[DFT-r2SCAN] orthorhombic Sr7Pb3N2(100) surface (space group #53): specific surface energy = 0.72 J m-2
[r2SCAN+U] hexagonal Mg2Ge3O8(10-12) surface (space group #186) (remark: may be polar): specific surface energy = 1.39 J m-2
[r2SCAN+D4] rhombohedral SiTe(01-12) surface (space group #160): specific surface energy = 0.35 J m-2
[r2SCAN+rVV10] monoclinic YMo2SbO9(20-1) surface (space group #15): specific surface energy = 0.66 J m-2
[DFT (LDA)] Y3Pd2 (space group R-3), (21-31) surface: specific surface energy = 1.21 J m-2
[DFT-r2SCAN] D024 TiPd3(10-11) surface: specific surface energy = 1.98 J m-2
[DFT-r2SCAN] trigonal TmCuTe2(0001) surface (space group #156) (remark: may be polar): specific surface energy = 0.25 J m-2
[DFT-r2SCAN] trigonal Hf6ON2(21-31) surface (space group #162): specific surface energy = 2.02 J m-2